DFT (PBEsol) predicts that TiIrO4 (Cmmm) has a bulk modulus of 261 GPa.